Simulation summary

[r2SCAN] zincblende TiC, neutral interstitial Ti (Ti_i), 54-atom cell, Ti-rich (remark: doubtful: it includes the strain energy of another functional's geometry): E_f = 1.40 eV
[PBE+D3] zincblende GaBi, neutral antisite Ga on the Bi sublattice (GaBi), 32-atom cell (remark: doubtful): electronic DOS in a window of about ±0.4 eV centered on the Fermi energy = 0.236 states/eV per atom
[RPBE] chalcopyrite CdSnP2 (remark: doubtful: the gap is so narrow that the bands may be inverted): average electron effective mass = 0.03 m_e; vs measured: electron mass 0.036 m_e (chalcopyrite, 300 K)
[PBE+D3(BJ)] In2Te3 (space group #166), nanosheet, 3 layers: electronic DOS in a window of about ±0.2 eV centered on the Fermi energy = 0.318 states/eV per atom